First-principles data

Within HSE06, AlRuSr2O6 in Fm-3m, #225 (under biaxial strain of +1.5% in the (001) plane, other dimensions fixed) (remark: not the ground state) is found to have a theoretical Eg of 1.8 eV.